DFT results

DFT (r2SCAN) run on Tb:Hf₀.₅Zr₀.₅O₂ in the antipolar Pbca phase, 6.25 cation% Tb, with compensating V_O on 1.56% of O sites, stress-free, Hf₁₅Zr₁₅Tb₂O₆₃ SQS supercell, one configuration (remark: not checked against measurements) finished: shortest pseudocubic lattice parameter = 5.045 Å, intermediate pseudocubic lattice constant = 5.111 Å, long-axis lattice parameter of the pseudocubic cell = 5.266 Å
PBEsol at r2SCAN's lattice run on HfZrO4 [Pc], Sc on Hf's site next to Si on Hf's site, polar orthorhombic phase, Hf and Zr in alternate (001) planes, charge -1, C1 symmetry, local vibrational mode: the 2nd highest of 3, mainly a stretch of O-Si (remark: its lab check passed, but had no case like this; the structure may be metastable in r2SCAN) finished: harmonic vibrational frequency = 816 cm-1
HSE06 on r2SCAN geometries run on amorphous Ga-Zn oxide (Ga:Zn = 2:1), Ga atom (bonded to 4 O; 3.60 Å from the defect) at an O vacancy with one H 3.0 Å away (charge -1; as H on metal; the missing O was bonded to 2 Ga and 2 Zn; the metals nearest to the vacant site are Ga at 1.1 Å, Ga at 1.7 Å, Zn at 2.5 Å, Ga at 3.2 Å and Zn at 3.4 Å) (remark: such values missed their lab check; a learned potential made the glass; metals trap two of the electrons; includes a lasting rearrangement of the glass) finished: ⁷¹Ga quadrupolar coupling constant C_Q = 21.8 MHz
ωB97M-V/C-PCM//B3LYP-D4 run on aqueous Ge(SiH₃)₃-OH + HF reaction (Ge–O cleavage, SiGe cluster model), adduct-free direct pathway, 1 M etchant, 3 added explicit waters (remark: this method missed its lab check; the change with temperature is unreliable) finished: base-10 logarithm of the per-bond Eyring rate in s⁻¹ at 80 °C and an etchant concentration of 1 mol L⁻¹ = -0.3
HSE06 on r2SCAN+rVV10 geometries run on planar-constrained hexagonal h-Al₀.₇₅Sc₀.₂₅N with 8.33% of the cations replaced by Ca and 8.33% by Zr, stress-free, Al₂₈Sc₁₂Zr₄Ca₄N₄₈ SQS supercell, one configuration (remark: this method missed its lab check) finished: calculated energy band gap (counting any defect levels) = 2.40 eV
DFT (r2SCAN) run on tetragonal P42/nmc ZrO₂ with Ti substituting 12.5% of the cations, 0% biaxial strain relative to the polar phase's (111) plane, lowest-energy orientation for this phase, one Zr₂₈Ti₄O₆₄ SQS cell (remark: the same calculation in r2SCAN+rVV10 missed its lab check) finished: energy relative to the polar orthorhombic Pca2_1 film = 7.1 meV per formula unit
ωB97X-D3(BJ) run on gas-phase ligand exchange W((CH3)3CN)2(N(CH3)2)2 + BH3 → WH((CH3)3CN)2(N(CH3)2) + BH2N(CH3)2 finished: entropy of reaction at 298 K and 1 bar = 14.3 J/(mol K), zero-point energy correction to the reaction enthalpy = 12.4 kJ/mol
hybrid DFT (HSE06) run on zinc-blende ZnSe [F-43m], vacancy of Zn, net spin 1 μB at charge +1 and 0 μB at charge 0 (remark: the same atoms are lower as another defect) finished: generalized coordinate change ΔQ, charge states +1/0 = 3.62 amu^½ Å, ΔR_max between charge states +1 and 0 = 0.22 Å
PBE0-D3(BJ)//ωB97X-D3(BJ) run on the gas-phase dissociative ionization e⁻ + ScH(NMe2)2 → Sc(NMe2)2⁺ + H + 2 e⁻ (remark: not checked against measurements) finished: thermodynamic threshold (T = 0 K) = 8.34 eV
rev-vdW-DF2 run on atomic F on the Si/Ti-terminated C54-TiSi2(131) surface, axes a < b < c, the most weakly bound atom of an adsorbed layer of 9.5 F atoms/nm² (7 per cell), with the others left on the surface, most stable site (remark: metastable, as a structure with a displaced host atom lies lower) finished: largest atomic displacement in the host lattice caused by all the cell's fluorine atoms together = 0.30 Å, energy needed to deform the host lattice to accommodate all F atoms in the cell = 0.98 eV
LAK on r2SCAN geometries run on amorphous In-Zn oxide (In:Zn = 1:5), O atom (bonded to 2 In and 2 Zn; 2.96 Å from the defect) at interstitial H (charge +1; as a hydroxyl; nearest metals Zn at 2.2 Å, Zn at 2.3 Å, Zn at 2.4 Å, Zn at 2.5 Å and Zn at 2.6 Å) (remark: such values missed their lab check; a learned potential made the glass) finished: C_Q (e²qQ/h) of ¹⁷O = 2.10 MHz
DFT (r2SCAN) run on amorphous In-Ga oxide (In:Ga = 1:1), O atom (bonded to 2 In and 2 Ga; 2.97 Å from the defect) at interstitial H (charge +1; as a hydroxyl; nearest metals Ga at 2.4 Å, Ga at 2.5 Å, In at 2.6 Å, In at 2.6 Å and In at 2.7 Å) (remark: such values missed their lab check; a learned potential made the glass) finished: C_Q (e²qQ/h) of ¹⁷O = -2.41 MHz, EFG asymmetry parameter η = 0.63